tetragonal Lu5CSe4 (I4/m, #87) / r2SCAN+SOC / E_f -1.65 eV per atom
orthorhombic HfWTi2Si4 (Pmm2, #25) / LDA (remark: doubtful: it includes the strain energy of another functional's geometry) / E_f -0.41 eV per atom
MnCr2GeSe6 (R3) / r2SCAN / E_f -0.60 eV per atom
monoclinic HfNb2CrC4 (C2/m, #12) / r2SCAN / E_f -0.59 eV per atom
trigonal AlB2N2Sb (P3m1, #156) / HSE06 (remark: doubtful: it includes the strain energy of another functional's geometry) / E_f 0.05 eV per atom
SbVO4 (I41/a) / WC (remark: doubtful: it includes the strain energy of another functional's geometry) / E_f -1.90 eV per atom
orthorhombic CO2 (Cmce, #64) / RPA@r2SCAN / E_f -1.37 eV per atom
trigonal Co5Cu4Ge2Sb (P3m1, #156) / OFR2 (remark: doubtful: it includes the strain energy of another functional's geometry) / E_f 0.11 eV per atom
tetragonal BePb3S4 (I-42m, #121) / AM05 / E_f -0.36 eV per atom
trigonal CsGeO6Cl (P312, #149) / MACE-MPA-0 (machine-learned potential) / E_f -0.58 eV per atom
orthorhombic NaNbS3 (Amm2, #38) / PBEsol / E_f -0.88 eV per atom
MoTa2Se3Te3 (P3m1) / SCAN+rVV10 / E_f -0.47 eV per atom
monoclinic Rb2AsSnH (P2_1/m, #11) / LDA / E_f -0.45 eV per atom
rhombohedral Al2NAs (R-3m, #166) / PBEsol / E_f -0.25 eV per atom
hexagonal Hf5Sb4 (P6_3/mcm, #193) / PBEsol / E_f -0.52 eV per atom
1T-NbS2 / r2SCAN+D3(BJ) / E_f -1.26 eV per atom; vs expt.: NbS2 (phase not stated): formation enthalpy = -356 kJ/mol (298.15 K)
tetragonal ScAlPAs (I4_1md, #109) / MS2 (remark: doubtful: it includes the strain energy of another functional's geometry) / E_f -0.84 eV per atom
orthorhombic GeSeTe (Immm, #71) / LDA / E_f -0.04 eV per atom
rhombohedral Pb2Cd2S3Te (R3m, #160) / HSE06 / E_f -0.50 eV per atom
orthorhombic Y3SiN (Cmcm, #63) / r2SCAN (remark: doubtful: it includes the strain energy of another functional's geometry) / E_f -1.13 eV per atom
tetragonal AuGaSe2 (P4_2/m, #84) / rSCAN / E_f -0.44 eV per atom
trigonal Rh7Au2 (P-31m, #162) / SevenNet-l3i5 (machine-learned potential) / E_f 0.10 eV per atom
trigonal Hf2Sn3S10 (P-3m1, #164) / rev-vdW-DF2 / E_f -1.00 eV per atom
rhombohedral SbAuF6 (R-3, #148) / r2SCAN (remark: doubtful: it includes the strain energy of another functional's geometry) / E_f -1.98 eV per atom
CrHg3 (I4/mmm) / PET-OMat-S (machine-learned potential) (remark: not the ground state) / E_f 0.34 eV per atom
orthorhombic Li4AuCu3 (Pmm2, #25) / PET-OMat-S (machine-learned potential) / E_f -0.12 eV per atom
tetragonal FeCo2Al3 (I4/mmm, #139), I4/mmm ordered phase, 56% dissimilar pairs / HSE06 (remark: doubtful: it includes the strain energy of another functional's geometry) / E_f -0.28 eV per atom
trigonal Ge3Sn2S3Se7 (P3m1, #156) / r2SCAN+rVV10 / E_f -0.28 eV per atom
hexagonal YCo2In (P6_3/mmc, #194) / BEEF-vdW / E_f -0.09 eV per atom
Ru3AgCu4 (Cm) / SOGGA (remark: doubtful: it includes the strain energy of another functional's geometry) / E_f 0.31 eV per atom
rhombohedral Au2Ag3 (R-3m, #166) / r2SCAN / E_f -0.05 eV per atom
Ca3Mg6BiSb2As3 (P31m) / HSE06 / E_f -0.91 eV per atom